Calculated properties

HSE06@PBE run on (100) strontium chloride surface [Pnnm, #58], 13.2-Å-thick slab finished: electron affinity (EA) = 2.13 eV
PBE run on HfTaC₂ (hafnium tantalum carbide) [R3̄m, #166] finished: electronic density of states near the Fermi level (within about 0.2 eV) = 0.272 states/eV per atom, average Fermi velocity = 7.582 10⁵ m/s
PET-OMat-S (machine-learned potential) run on GaAlBAs3 [P3m1], (11-20) surface, 3.8 Å film finished: surface energy σ = 0.39 J/m²
PBE+D3(BJ) run on wurtzite ZnTe [P63mc], (10-10) surface, 3.7 Å film finished: electron affinity (EA) = 3.10 eV [experiment: ZnTe (F-43m): electron affinity = 3.5 eV (300 K)]
PBE run on (112̄0) Cd₂MgSeTe₂ surface [P3m1, #156], 6.8-Å-thick slab finished: IP = 5.54 eV
HSE06+D3(BJ) run on zinc silicon nitride [P3m1, #156] finished: computed band-gap energy = 1.89 eV
PBEsol run on Ni-Fe compound NiFe [R3̄m, #166], (112̄0) slab, 6.2-Å-thick slab finished: surface energy σ = 2.65 J/m²
r2SCAN run on (010) nickel diantimonide surface [Pnnm, #58], 9.5-Å-thick slab (remark: doubtful: it includes the strain energy of another functional's geometry) finished: surface energy σ = 0.81 J/m²
PBE run on SnSiGeC [Imm2, #44] finished: mean C–neighbor distance (4 nearest neighbors) = 2.015 angstrom
r2SCAN run on ScInN2 [R-3m] (remark: doubtful: it includes the strain energy of another functional's geometry) finished: formation energy per atom = -1.05 eV atom⁻¹
PBE0@PBE run on zinc-blende GaN [F-43m], (110) surface, 4.8 Å film finished: electron affinity (EA) = 3.83 eV [experiment: GaN (wurtzite, P63mc): electron affinity = 4.1 eV (298 K)]
PET-OMat-S (machine-learned potential) run on FeNiB (iron nickel boride) [Fmmm, #69], (110) slab, 3.6-Å-thick slab finished: surface energy σ = 2.30 J/m²
HSE06 run on Pb2TeS [R-3m], (11-20) surface, 8.7 Å film finished: computed band-gap energy = 1.71 eV
PBE run on Y-Pt-Zn compound Y₂PtZn [P4/mmm, #123], neutral Yᵢ center, 32-atom supercell, elemental reference states finished: energy of formation = 3.25 eV
LDA run on (110) ordered Hf₀.₅Ti₀.₅GeSi surface [F222, #22], 10.9-Å-thick slab finished: work function = 4.22 eV
rev-vdW-DF2 run on ordered Zr₀.₅Ti₀.₅S₁.₅Se₀.₅ [P3m1, #156], Cl_Se center, substituted fraction x = 1/4 (remark: doubtful) finished: net magnetic moment of the simulation cell (spin only) = 0.117 μB, highest spin magnetic moment among all atomic sites = 0.031 μB
HSEsol run on 1T-tin(IV) selenide, free-standing 2D crystal, number of layers: 3 finished: IP = 6.48 eV
PBEsol run on akimotoite (magnesium metasilicate), (112̄0) slab, 4.7-Å-thick slab finished: electron affinity (EA) = 2.75 eV
PBE+D3(BJ) run on zirconium tribromide [P6₃/mcm, #193], neutral V_Br center, supercell size: 24 atoms (remark: doubtful) finished: electronic density of states near the Fermi level (within about 0.4 eV) = 0.431 states/eV per atom
PBEsol run on Zn₂VAsO₇ [Cm, #8], Br_O center (site 3 of 5), substituted fraction x = 1/21 (remark: doubtful) finished: highest spin magnetic moment among all atomic sites = 0.892 μB
GFN1-xTB (tight binding) run on ordered Ge₀.₉Sn₀.₁ [R3m, #160], neutral V_Ge center (site 4 of 9), supercell size: 30 atoms finished: electronic density of states near the Fermi level (within about 0.4 eV) = 0.304 states/eV per atom
vdW-DF-cx run on Ga₃BAs₄ [P4̄3m, #215], neutral Hᵢ center, supercell size: 32 atoms finished: net magnetic moment of the simulation cell (spin only) = 1 μB, highest spin magnetic moment among all atomic sites = 0.462 μB
r2SCAN run on Y2Sc3N5 [I4/mmm], (110) surface, 4.7 Å film finished: IP = 3.09 eV
PBE run on tetragonal copper cadmium germanium selenide, neutral V_Ge center, supercell size: 32 atoms (remark: doubtful) finished: net magnetic moment of the simulation cell (spin only) = 0.490 μB, highest spin magnetic moment among all atomic sites = 0.025 μB
LDA run on K-Y-Al compound KYAl₈ [C2/m, #12], (010) slab, 8.6-Å-thick slab finished: electronic density of states near the Fermi level (within about 0.2 eV) = 0.419 states/eV per atom
HSEsol run on sodium gallate, free-standing 2D crystal (remark: doubtful) finished: IP = 2.78 eV
r2SCAN run on (112̄0) gamma-molybdenum monocarbide surface [P6̄m2, #187], 4.4-Å-thick slab finished: electronic density of states near the Fermi level (within about 0.2 eV) = 0.584 states/eV per atom
PBE+D3(BJ) run on 1T-iridium ditelluride, free-standing 2D crystal, number of layers: 2 finished: electronic density of states near the Fermi level (within about 0.2 eV) = 0.678 states/eV per atom
r2SCAN+D3(BJ) run on InSbTe₃ [R3m, #160], neutral Te_In center, supercell size: 35 atoms (remark: doubtful) finished: electronic density of states near the Fermi level (within about 0.4 eV) = 0.233 states/eV per atom
PBE run on gamma-Ge3N4 [Fd-3m], Al substituting for Ge (4-fold site), 1 in 12 finished: unit-cell edge length a = 8.316 angstrom, ⟨dNN⟩ (dopant site, 4-fold coordination) = 1.925 angstrom, volumetric strain based on volume per atom = 0.151 %
PBEsol run on Ga8Se5S3, sheet (remark: doubtful) finished: IP = 6.03 eV
r2SCAN+rVV10 run on Sb₂SeSI₂ [Pmc2₁, #26] finished: me* = 0.33 m_0